Calculated properties

According to LDA, the point defect C_i in Ta6Pd16Al7 [Fm-3m] has a binding energy of one added C atom of 2.61 eV, a volume that one added C atom takes up of 1.0 Å³ and a change of the cell's net moment with one C atom added of 0.00 μB.
At the r²SCAN level, the point defect C_i in Ni20Sn3B6 [Fm-3m] (remark: in a cell of 29 atoms) shows a binding energy of one added C atom of -2.71 eV and a volume that one added C atom takes up of 10.3 Å³.
At the r²SCAN level, the point defect C_i in PdPt5 [P-3m1] shows a binding energy of one added C atom of -0.53 eV, a volume that one added C atom takes up of 7.4 Å³ and a change of the cell's net moment with one C atom added of -3.54 μB.
At the r²SCAN level, the point defect C_i in Ni4GaGe [Pmn21] shows a binding energy of one added C atom of -2.23 eV, a volume that one added C atom takes up of 9.8 Å³ and a change of the cell's net moment with one C atom added of 0.00 μB.
At the r²SCAN level, the point defect C_i in Fe2TiSi [Cm] shows a binding energy of one added C atom of -1.48 eV, a volume that one added C atom takes up of 6.1 Å³ and a change of the cell's net moment with one C atom added of -0.70 μB.
At the r²SCAN level, the point defect C_i in Zr6Pd16Ga7 [Fm-3m] shows a binding energy of one added C atom of 1.52 eV, a volume that one added C atom takes up of -1.3 Å³ and a change of the cell's net moment with one C atom added of 0.00 μB.
According to r²SCAN, the point defect C_i in Mg4Ni3Pt9 [Pm-3m] has a binding energy of one added C atom of 1.29 eV, a volume that one added C atom takes up of 2.5 Å³ and a change of the cell's net moment with one C atom added of -3.14 μB.
At the r²SCAN level, interstitial C in Zr6Ni16Ge7 [Fm-3m] shows a binding energy of one added C atom of 1.45 eV, a volume that one added C atom takes up of 0.7 Å³ and a change of the cell's net moment with one C atom added of 0.00 μB.
At the r²SCAN level, the point defect C_i in HfNi4Si2 [P42/mnm] shows a binding energy of one added C atom of -1.72 eV, a volume that one added C atom takes up of 8.1 Å³ and a change of the cell's net moment with one C atom added of 0.00 μB.
At the r²SCAN level, interstitial C in Hf6Pd16Al7 [Fm-3m] shows a binding energy of one added C atom of 1.63 eV, a volume that one added C atom takes up of -0.2 Å³ and a change of the cell's net moment with one C atom added of 0.00 μB.
According to r²SCAN, interstitial C in LuNi4As2 [P42/mnm] has a binding energy of one added C atom of -2.19 eV, a volume that one added C atom takes up of 12.7 Å³ and a change of the cell's net moment with one C atom added of 0.00 μB.
According to r²SCAN, the point defect C_i in Y6Pd16In7 [Fm-3m] (remark: sensitive to the k-mesh) has a binding energy of one added C atom of 0.18 eV.
At the r²SCAN level, the point defect C_i in NaPd6Ag [P63/mmc] shows a binding energy of one added C atom of 0.11 eV and a volume that one added C atom takes up of 9.0 Å³.
According to r²SCAN, the point defect C_i in Ni4GeSi [Pmn21] has a binding energy of one added C atom of -2.71 eV, a volume that one added C atom takes up of 8.0 Å³ and a change of the cell's net moment with one C atom added of 0.00 μB.
At the r²SCAN level, the point defect C_i in Nb6Ni16Ge3As4 [I4/mmm] shows a binding energy of one added C atom of 2.54 eV, a volume that one added C atom takes up of 0.8 Å³ and a change of the cell's net moment with one C atom added of 0.00 μB.
At the r²SCAN level, the point defect C_i in Er20Ru5RhPt54 [I4] (remark: 4f moments left out) shows a binding energy of one added C atom of 2.42 eV, a volume that one added C atom takes up of 3.0 Å³ and a change of the cell's net moment with one C atom added of 0.00 μB.
At the r²SCAN level, the point defect C_i in HfNi4Ag [F-43m] shows a binding energy of one added C atom of -2.21 eV, a volume that one added C atom takes up of 10.1 Å³ and a change of the cell's net moment with one C atom added of 0.00 μB.
At the r²SCAN level, interstitial C in Ni3Ga2Ge [P63/mmc] shows a binding energy of one added C atom of -2.86 eV, a volume that one added C atom takes up of 10.5 Å³ and a change of the cell's net moment with one C atom added of 0.00 μB.
According to BEEF-vdW, the point defect C_i in CaLaPd6 [P4/mmm] (remark: in a cell of 32 atoms) has a binding energy of one added C atom of 0.03 eV and a volume that one added C atom takes up of 2.2 Å³.
According to r²SCAN, the point defect C_i in CaScPd6 [P4/mmm] has a binding energy of one added C atom of 0.07 eV, a volume that one added C atom takes up of 5.4 Å³ and a change of the cell's net moment with one C atom added of 0.00 μB.
At the r²SCAN level, the point defect C_i in BaPt4 [R-3m] shows a binding energy of one added C atom of -0.87 eV, a volume that one added C atom takes up of 18.9 Å³ and a change of the cell's net moment with one C atom added of 0.00 μB.
At the r²SCAN level, interstitial C in Ni4ZnAl2Ge [I4/mmm] shows a binding energy of one added C atom of -2.42 eV, a volume that one added C atom takes up of 10.4 Å³ and a change of the cell's net moment with one C atom added of 0.00 μB.
At the r²SCAN level, interstitial C in Pd4ZnAs [Pnma] shows a binding energy of one added C atom of -2.11 eV, a volume that one added C atom takes up of 4.4 Å³ and a change of the cell's net moment with one C atom added of 0.00 μB.
According to r²SCAN, the point defect C_i in L21 Ni2ZnGe has a binding energy of one added C atom of -2.45 eV, a volume that one added C atom takes up of 12.0 Å³ and a change of the cell's net moment with one C atom added of 0.00 μB.
According to r²SCAN, interstitial C in Fe2VAl [Fm-3m] (remark: may include the filling of a band) has a binding energy of one added C atom of -2.64 eV.
At the r²SCAN level, the point defect C_i in NiPt5 [I4/mmm] shows a binding energy of one added C atom of -0.55 eV, a volume that one added C atom takes up of 2.4 Å³ and a change of the cell's net moment with one C atom added of -4.05 μB.
According to r²SCAN, the point defect C_i in Y6Pd16Ga7 [Fm-3m] has a binding energy of one added C atom of 0.43 eV, a volume that one added C atom takes up of -3.8 Å³ and a change of the cell's net moment with one C atom added of 0.00 μB.
According to r²SCAN, the point defect C_i in MgNi4Sn [F-43m] has a binding energy of one added C atom of -1.54 eV, a volume that one added C atom takes up of 9.1 Å³ and a change of the cell's net moment with one C atom added of 0.00 μB.
At the r²SCAN level, the point defect C_i in TaNi4Zn [F-43m] shows a binding energy of one added C atom of -1.73 eV, a volume that one added C atom takes up of 9.3 Å³ and a change of the cell's net moment with one C atom added of 1.12 μB.
At the r²SCAN level, the point defect C_i in ErPt5Al2 [I4/mmm] (remark: 4f moments left out) shows a binding energy of one added C atom of -3.63 eV, a volume that one added C atom takes up of 11.8 Å³ and a change of the cell's net moment with one C atom added of 0.00 μB.